Calculated properties

thermal ALD of CoSi2 on Co/Si-terminated CoSi2(110) from Co(acac)2, then SiH2Cl2, doses: 10 Pa for 2 s then 100 Pa for 10 s, with 5 s purges, acac: acetylacetonate by a mean-field microkinetic model on optB88-vdW//rev-vdW-DF2 (worse than guessing on published processes) (remark: this model missed its lab check; the model has no sink for the precursor's carbon, so any that stays limits growth; some by-products' volatility is assumed; saturation is unsure, as dense layers rebuild the surface; no growth of CoSi2, with solid SiO2 favoured; that may be false, as this functional puts deposition too far uphill; not yet steady) => net Co growth per cycle (400 °C) 0.00 atoms/nm², net Si growth per cycle (400 °C) 0.00 atoms/nm²